DFT results

HSE06-D3//r2SCAN+rVV10 run on atomic N adsorbed on bare Ge(100), with buckled dimers (p(2×2)), coverage 0.78 per nm² (remark: the same calculation in r2SCAN+rVV10 missed its lab check; the gap nearly closes, so it's sensitive to the cell and method; a bond of the surface opens) finished: adsorption energy, defined as E(adsorbate/surface) − E(surface) − E(free adsorbate) = -3.56 eV, ΔE_ads relative to ½ N2(g) = 1.35 eV
r2SCAN ΔSCF run on a-InGaZnO4 at a low density of 5.24 g/cm³, In atom (neighbours O at 2.08, 2.08, 2.15, 2.21 and 2.31 Å; nearest metal In at 3.00 Å), defect-free, quenched sample 6 (remark: not checked against measurements; a learned potential made the glass) finished: In 3d BE shift vs. mean In BE of the defect-free film = 0.11 eV
LAK on r2SCAN geometries run on amorphous mixed oxide of indium, gallium and zinc in the atomic proportions 3:1:2, In atom (bonded to 5 O at 2.06 to 2.25 Å), defect-free, quenched sample 5 (remark: such values missed their lab check, which had only other elements; a learned potential made the glass; the sign means little, as η is near 1) finished: ¹¹⁵In quadrupolar coupling constant C_Q = 258 MHz
RPBE//r2SCAN+rVV10 run on amorphous HfF4, reaction HfCl2* + 2 F* → Hf vacancy + HfF2Cl2(g) at a top Hf atom (originally bonded to 6 F), 1.39 nm² cell (remark: not checked against measurements; one site of one small amorphous model) finished: desorption energy of the etching product = 0.40 eV
LAK run on AgSbTe2 (P4/mmm), r2SCAN structure (remark: without dispersion, so weakly bound layers or chains may lie too far apart; the lattice has imaginary phonons at 295 K in one or more functionals) finished: average Fermi velocity = 8.36 ×10⁵ m/s
optB88-vdW on rev-vdW-DF2 geometries run on adsorbate-free Ta(110) surface, ordered monolayer of the phosphonic acid C18H39O3P (R-PO(OH)2 → RPO3H* + ½ H2, R = octadecyl), 5.21 molecules per nm², 2 per cell (remark: not checked against measurements; noisy by about 0.05 eV) finished: WF of the uncoated surface = 4.99 eV
PBEsol on rescaled r2SCAN geometries run on Cu (Fm-3m), Ar_i, Ar takes a site of Cu and pushes that atom out, under 1 bar of Ar, if no compound forms (remark: not checked against measurements; the small cell strains the interstitial, raising its energy) finished: base-10 logarithm of the solid solubility of argon at 100 °C in atoms per matrix atom = -129.4, base-10 logarithm of the solid solubility of argon at 400 °C in atoms per matrix atom = -74.1, base-10 logarithm of the solid solubility of argon at 800 °C in atoms per matrix atom = -48.4
ωB97M-V with measured sublimation enthalpies and rev-vdW-DF2's formation energy of the solid run on reaction ScCp2Cl(g) + 2 [AlI3]2(g) + 7 H2(g) → Al3Sc(s) + AlCl(g) + 2 CpH(g) + 12 HI(g) (remark: this method missed its lab check) finished: reaction enthalpy at 298 K = 16.12 eV
PBEsol run on N_i in the W(110)/a-Al2O3/W(110) stack with 6.2 excess O per nm², 1.3 Å from the electrode's outer plane at interface 1, 8.8×10¹³ per cm² (remark: one site in one model; the defect moves or rebonds away from this site; includes a wider rearrangement of the stack; not checked against measurements) finished: defect formation energy at the electrode Fermi level, referenced to N2 molecules = -2.22 eV
PBEsol run on wz-Al0.75Sc0.25N with a cation-site La concentration of 16.7%, (0001) film at +2% biaxial strain, one quasi-random Al28Sc12La8N48 cell, uniform polarization reversal through the layered hexagonal structure (remark: not checked against measurements) finished: barrier height for polarization switching = 184.5 meV per formula unit, E_reversed − E_initial (dopants fixed in place) = -3.2 meV per formula unit, switched charge density along c divided by two (Ps) = 90.6 μC/cm2
PBEsol ΔSCF on r2SCAN geometries run on amorphous SiO2 capacitor with Ru(0001) electrodes and 1.1 excess O atoms per nm², Ru atom (bonded to 12 Ru at 2.63 to 2.72 Å; 4.2 Å into the electrode from the electrode's outer plane) in a stack (remark: atoms' shifts narrowly missed their lab check; one small model of the interface) finished: Ru 3d BE shift vs. RuO4(g) (solid from EF, gas from E_vac) = -14.57 eV, Ru 3d chemical shift from the mean binding energy in the electrode interior = 0.02 eV, initial-state Ru 3d binding-energy shift with respect to the average line position in the electrode interior = 0.02 eV, Ru 3d BE shift due to final-state effects, relative to the mean BE inside the electrode = 0.00 eV
HSE06 run on beta-Si3N4, Si_N-V_N, charge +1, spin 1/2, on the N site with 3 Si at a mean 1.73 Å and the N site with 3 Si at a mean 1.74 Å, about C1 symmetry, nucleus: Si with 2 N at 1.79 to 1.82 Å and 1 Si at 2.22 Å, 2.62 Å from the atom with the most spin (remark: the isotropic part lacks core polarization) finished: isotropic hyperfine constant a(²⁹Si) = 66.3 MHz, anisotropic ²⁹Si hyperfine constant b (A∥ = a + 2b) = -11.6 MHz
HSE06 run on wurtzite AlN co-doped with Ca (33.3% of cation sites) and V (16.7% of cation sites), stress-free, one quasi-random Al24Ca16V8N48 cell (remark: this method missed its lab check) finished: calculated bandgap energy (counting any defect levels) = 2.0 eV
r2SCAN ΔSCF on HSE06 geometries run on amorphous SiO2 on the (-201) surface of β-Ga2O3, O atom (bonded to 1 Si at 1.64 Å and 2 Ga at 2.04 to 2.08 Å; 1.3 Å into the β-Ga2O3 from the interface) in a stack (remark: atoms' shifts narrowly missed their lab check; one small model of the interface) finished: ΔEB(O 1s) relative to the average inside β-Ga2O3 = 0.74 eV
rev-vdW-DF2//PBE0-D3(BJ) run on the gas-phase reaction PF3 → PF2 + F finished: enthalpy change for the reaction at 298 K = 557.1 kJ mol⁻¹
LAK on r2SCAN geometries run on amorphous In-Zn mixed oxide with a molar In-to-Zn ratio of 1:2, O atom (bonded to 2 In and 2 Zn; 2.85 Å from the defect) (the higher in coupling of 2 such) at an O vacancy holding two H (charge 0; as two H on metals; the missing O was bonded to 4 In; nearest metals In at 2.3 Å, In at 2.6 Å, In at 2.6 Å, In at 2.8 Å and Zn at 3.0 Å) (remark: such values missed their lab check; a learned potential made the glass) finished: NQCC C_Q for ¹⁷O = 2.72 MHz
r2SCAN run on amorphous In-Zn oxide (In:Zn = 1:5), O atom (of a hydroxyl; neighbours Zn at 2.00 Å (which has 4 O), Zn at 2.07 Å (4 O), In at 2.22 Å (5 O); H at 0.983 Å; 0.98 Å from the defect) at an O vacancy holding two H (charge +2; as one H on metal and a hydroxyl; the missing O was bonded to 1 In and 3 Zn; nearest metals Zn at 1.9 Å, Zn at 2.2 Å, In at 2.3 Å, Zn at 2.8 Å and Zn at 3.1 Å) (remark: such values missed their lab check; a learned potential made the glass) finished: NQCC C_Q for ¹⁷O = -4.68 MHz, EFG asymmetry parameter η = 0.46
r2SCAN-D4//ωB97X-D3(BJ) run on the gas-phase dissociative electron attachment e⁻ + SiHBr2I → SiBr2I + H⁻ (remark: not checked against measurements) finished: minimum energy thermochemically required for the reaction at 0 K = 2.76 eV
ωB97M-V//r2SCAN+rVV10 run on surface-fluorinated α-Al2O3(0001), 15.3 F nm⁻², ligand transfer F* + Hhfac → hfac* + HF, which hands hfac to a top Al atom (originally bonded to 3 O and 3 F), 1.37 nm² cell (remark: not checked against measurements; the ligand ends on another atom) finished: energy of reaction between the separated reactants and the separated products = 1.57 eV
TASK run on Al2O3/Si(001) stack, interface 1, the upper (001) face of Si against Al2O3 (remark: one small model of the interface; the same calculation in HSE06 missed its lab check) finished: valence band offset, E_VBM(Si) − E_VBM(a-Al2O3) = 1.85 eV, electron barrier height from the Si CBM to the amorphous Al2O3 CBM = 3.27 eV
harmonic transition-state theory on rev-vdW-DF2 run on cyclo[C(CH2CH3)(SiH3)CHCHCHCH](a) → cyclo[C(CH2CH3)(SiH2)CHCHCHCH](a) + H(a) step on a NiSi2(111) slab with Si termination (remark: this method missed its lab check on barriers) finished: log10 of the rate constant of the forward reaction in s⁻¹ at 200 °C = 3.1, log10 of the rate constant of the forward reaction in s⁻¹ at 300 °C = 5.1, log10 of the rate constant of the forward reaction in s⁻¹ at 400 °C = 6.5, common logarithm of the rate constant of the back reaction in s⁻¹ per site, at 300 °C and unit coverages = -0.5, log10 of the probability of reaction per surface impingement from the gas at 300 °C = -6.3
r2SCAN-D4/SMD//B3LYP-D4 run on acid hydrolysis of the Si–O bond in Si(OH)3-OSn(OH)3 (tin silicate cluster model) with H3O⁺ in aqueous solution, 3 further explicit waters, etchant at 1 mol/L, associative path (remark: this method missed its lab check; includes the metal's uptake of water; the metal may hold too few waters; forms with a further bridge, which can be much lower, were left out) finished: free energy of the pre-reaction complex with respect to the isolated reactants at 25 °C = -48.3 kJ mol⁻¹, Gibbs free energy of the first transition state (Si-O bond formation) relative to the separated reactants at 25 °C = 11.4 kJ mol⁻¹, ΔG of the first intermediate (adduct) vs. separated reactants at 25 °C = 9.5 kJ mol⁻¹, Gibbs free energy of the second transition state (H transfer) relative to the separated reactants at 25 °C = 7.5 kJ mol⁻¹, Gibbs free energy of the second intermediate (adduct) relative to the separated reactants at 25 °C = -2.2 kJ mol⁻¹, ΔG(TS3, Si–O cleavage) vs. separated reactants at 25 °C = 4.7 kJ mol⁻¹
rev-vdW-DF2//r2SCAN+rVV10 run on biaxially strained H-covered Si(001)-(2×1), ε = +3.0%, reaction PH3(g) + H* → PH2* + H2(g) (exchange with a surface group; the two bonds swap partners) at a surface Si atom, 2.51 nm² cell (remark: not checked against measurements) finished: activation energy from the adsorbed state = 2.07 eV, ΔE‡ measured from the infinitely separated reactants = 1.83 eV, reverse barrier from the adsorbed products = 2.17 eV, overall energy barrier including desorption (largest rise from any state to a later one) = 2.07 eV
HSE06 ΔSCF on r2SCAN geometries run on amorphous mixed oxide of indium, gallium and zinc in the atomic proportions 5:1:6, O atom (neighbours Zn at 2.01 Å (which has 4 O), In at 2.14 Å (5 O), In at 2.23 Å (5 O), In at 2.32 Å (6 O)), defect-free, quenched sample 4 (remark: not checked against measurements; a learned potential made the glass) finished: O 1s BE shift vs. mean O BE of the defect-free film = -0.22 eV
rev-vdW-DF2 run on Al(CH3)3 adsorbed on the CH2CHCH2-precovered (3.2 nm⁻²), Al/Ni-terminated NiAl(110) surface, 0.94 nm² cell (remark: this method missed its lab check on clean surfaces) finished: energy of adsorption (negative = exothermic) = -0.61 eV
transition-state theory on optB88-vdW//r2SCAN+rVV10 run on Ru(0001) (clean surface), reaction [CHO2]* + HfCp(NMe2)3 → NMe2* + [CHO2]Hf(C5H5)(NMe2)2* (HfCp(NMe2)3 = (cyclopentadienyl)tris(dimethylamido)hafnium) at a full inhibitor layer of HCOOH (bound by HCOOH → CHO2* + ½ H2; 7.6 per nm²), less one molecule per cell,, 1.57 nm² cell, gas at 10 Pa (remark: not checked against measurements; with estimated vibrations) finished: log10 of the rate constant from the adsorbed state in s⁻¹ at 250 °C = -14.4
B2GP-PLYP-D3(BJ)//ωB97X-D3(BJ) run on SiBr2I⁺ + I + 2e⁻ channel in electron ionization of gaseous SiBr2I2 (remark: not checked against measurements) finished: minimum energy thermochemically required for the reaction at 0 K = 10.31 eV
r2SCAN run on B substituting for Si at the coincidence interface of tetragonal WSi2(110) with Si-terminated 3C-SiC(111), substituting for Si 0.9 Å from the interface plane, one solute atom per 0.71 nm², matched at 4:9 surface cells, rotated by 0.2°, SiC strained by -1.7% and -2.5% (remark: not checked against measurements; an idealized interface, with no sites tried inside the SiC) finished: bulk-to-segregation-site energy difference for the solute, substitutional in bulk WSi2 as reference (negative = exothermic segregation) = 0.30 eV
optB88-vdW//r2SCAN+rVV10 run on non-crystalline SiO2 with 4.1 surface OH groups per square nanometer, reaction [CH3O3S]* + Hf(NMe2)4 → NMe2* + [CH3O3S]Hf(NMe2)3 (Hf(NMe2)4 = tetrakis(dimethylamido)hafnium) at a full inhibitor layer of methanesulfonic acid (bound by MeSO3H + OH* → CH3SO3* + H2O; 3.4 per nm²), less one molecule per cell,, 1.45 nm² cell (remark: not checked against measurements; one patch of a glass that a learned potential made; the slab has a lower form) finished: energy change of reaction from isolated reactants to adsorbed products = -1.48 eV
r2SCAN run on Ta substituting for Rh at the Σ5 (310)[001] symmetric tilt grain boundary in CsCl-type RhAl, substituting on the most open Rh site, one solute atom per 0.84 nm² (remark: not checked against measurements) finished: bulk-to-segregation-site energy difference for the solute, substitutional in bulk RhAl as reference (negative = exothermic segregation) = -1.99 eV
RPBE//rev-vdW-DF2 run on SiHCl3 adsorbed on Si-terminated PtSi(011) (axes b < a < c) (remark: the same calculation in rev-vdW-DF2 missed its lab check) finished: energy of adsorption (negative = exothermic) = 0.23 eV, ΔEf (vs. HCl(g), SiH4(g), H2(g)) = -1.91 eV
r2SCAN with HSE06 band edges + a polaron self-interaction correction run on HfZrO4 (P-1), H on O's site, an ordered alloy, on the 2i site with 1 Hf + 2 Zr + 1 O neighbours at a mean 2.20 Å, in the growth that favours it most, with chemical potentials relative to the elements of -0.71 eV for H and -5.38 eV for O (remark: not checked against measurements) finished: formation energy at the VBM for charge state 0 = 1.25 eV